Computed values

Compound, Space group, System, Theory, Remark, Result
PtRu3, R-3m, -3% uniaxial strain along [1-100], MACE-MPA-0 (machine-learned potential), -, "energy relative to the unstrained cell 20.12 meV/atom; uniaxial stress, positive in tension -14.87 GPa"
lithium platinum carbide (Li₂PtC₂), "P3̄m1, no. 164", -0.5% axial strain in the [112̄0] direction, RPBE, -, theoretical band gap 0.00 eV
Li₂IrO₃ (lithium iridate), "C2/m, no. 12", +2% axial strain in the [001] direction, PBEsol, -, lattice constant a 9.797 Å; lattice constant b 5.960 Å; lattice constant c 5.359 Å; density 5.483 g/cm³; mean distance to the nearest neighbour 1.873 Å; shortest distance from O to its first shell of neighbours 1.791 Å
AlB₅N₆, "P6̄2m, no. 189", -1.5% axial strain in the [11̄00] direction, r2SCAN, -, mean electron mass 0.73 m_e
Zn₂SeS, "P4̄m2, no. 115", "(001) biaxial strain, ε = +2%", HSE06, -, theoretical smallest direct gap 2.477 eV
strontium nickel oxide (SrNiO₂), "Pnma, no. 62", -, PBE, -, net moment 0.34 μB/atom
MnCo7, Pmm2, -, PBE, doubtful, volume 10.8 Å³/atom
FeYAsS, "P4/nmm, no. 129", antiferromagnetic order between adjacent (100) planes, SCAN, doubtful: it includes the strain energy of another functional's geometry, energy relative to the ferromagnetic start -27.80 meV per Fe atom